With r2SCAN+rVV10, we obtain for a free-standing (0001) film of 6 cation layers cut from wurtzite (P63mc) ZnO (2×2 cell, with 1 × (Cl⁻ added on the positive face and H⁺ added on the negative face) per 36 Å² cell) (remark: not checked against measurements) an average M–Cl_2c bond length on the positive polar face of 2.43 Å, a mean Bader partial charge on chlorine atoms bridging 2 cations at the face toward which the polarization points of -0.66 e, an average M–O_4c bond length on the positive polar face of 1.97 Å and a mean Bader partial charge on oxygen atoms bridging 4 cations at the face toward which the polarization points of -1.26 e.